First-principles data

GGA-PBEsol run on Ti3Pd3SiGe2 (space group P-62m, hexagonal) finished: volume = 14.9 Å³/atom